bromine at the Σ5 (310)[001] symmetric tilt grain boundary in fcc copper, substituting for Cu 2.1 Å from the boundary plane, one solute atom per 0.81 nm²; r2SCAN (remark: this method missed its lab check); impurity segregation energy with respect to the substitutional position in bulk Cu (negative = attractive) -0.65 eV
Cr at the Cu(111)/Ru(0001) coincidence interface, substituting for Cu 3.2 Å from the interface plane, one solute atom per 0.72 nm², matched at 13:12 surface cells, rotated by 16.1°, Ru strained by -2.7% and -2.7%; r2SCAN (remark: not checked against measurements; an idealized interface, with no sites tried inside the Ru); impurity segregation energy with respect to the substitutional position in bulk Cu (negative = attractive) 0.00 eV
Co at the coincidence interface of Cu(111) with two sheets of 2H-MoS2, one solute atom per 1.04 nm², matched at 19:12 surface cells, rotated by 6.6°, MoS2 strained by -0.2% and -0.2%; RPBE+D4 (remark: not checked against measurements; an idealized interface, with no sites tried inside the MoS2); segregation energy at the most stable site, relative to a substitutional site in bulk Cu (negative = favorable segregation) -0.58 eV
Ru at the coincidence interface of Cu(111) with W(110), one solute atom per 1.11 nm², matched at 10:8 surface cells, rotated by 5.3°, W strained by -0.3% and -2.3%; PBEsol (remark: not checked against measurements; an idealized interface, with no sites tried inside the W); segregation energy at the most stable site, relative to a substitutional site in bulk Cu (negative = favorable segregation) -0.96 eV
Au at the Cu/TaN coincidence phase boundary, (111) plane of Cu against the N-terminated (0001) plane of WC-type TaN, one solute atom per 0.66 nm², matched at 4:3 surface cells, rotated by 30°, TaN strained by -0.6% and -0.6%; PBEsol (remark: not checked against measurements; an idealized interface, with no sites tried inside the TaN); segregation energy at the most stable site, relative to a substitutional site in bulk Cu (negative = favorable segregation) -0.04 eV
Sn at the coincidence-site interface joining Cu(001) to TiN(001), substituting for Cu 3.0 Å from the interface plane, one solute atom per 0.83 nm², matched at 13:9 surface cells, rotated by 33.7°, TiN strained by 1.5% and 1.5%; r2SCAN (remark: not checked against measurements; an idealized interface, with no sites tried inside the TiN); impurity segregation energy with respect to the substitutional position in bulk Cu (negative = attractive) -0.34 eV
P at the coincidence interface of Cu(111) with Ti(0001), substituting on the most open Cu site, one solute atom per 0.66 nm², matched at 4:3 surface cells, rotated by 30°, Ti strained by -0.6% and -0.6%; r2SCAN (remark: not checked against measurements; an idealized interface, with no sites tried inside the Ti); impurity segregation energy with respect to the substitutional position in bulk Cu (negative = attractive) -0.61 eV
Rh at the coincidence interface of Cu(111) with bcc Ta(110), one solute atom per 0.78 nm², matched at 14:10 surface cells, rotated by 10.2°, Ta strained by 3.1% and -2.7%; PBEsol (remark: not checked against measurements; an idealized interface, with no sites tried inside the Ta); segregation energy at the most stable site, relative to a substitutional site in bulk Cu (negative = favorable segregation) -0.85 eV
Ga atom at the Cu/Ta<sub>2</sub>N coincidence interface with Cu(111) parallel to Ta-terminated trigonal Ta<sub>2</sub>N(0001), one solute atom per 0.72 nm², matched at 13:9 surface cells, rotated by 13.9°, Ta2N strained by -1.2% and -1.2%; PBEsol (remark: not checked against measurements; an idealized interface, with no sites tried inside the Ta2N); segregation energy at the most stable site, relative to a substitutional site in bulk Cu (negative = favorable segregation) -0.13 eV
interfacial Ru in a coherent heterostructure of Cu(111) and two h-BN layers, one solute atom per 0.66 nm², matched at 1:1 surface cells, rotated by 0°, BN strained by 0.7% and 0.7%; rev-vdW-DF2 (remark: not checked against measurements; an idealized interface, with no sites tried inside the BN); segregation energy at the most stable site, relative to a substitutional site in bulk Cu (negative = favorable segregation) 0.13 eV
Cu(111)/Si-terminated 3C-SiC(111) coincidence interface containing Hf, substituting for Cu 0.9 Å from the interface plane, one solute atom per 0.72 nm², matched at 13:9 surface cells, rotated by 13.9°, SiC strained by -1.4% and -1.4%; r2SCAN (remark: not checked against measurements; an idealized interface, with no sites tried inside the SiC); impurity segregation energy with respect to the substitutional position in bulk Cu (negative = attractive) -0.63 eV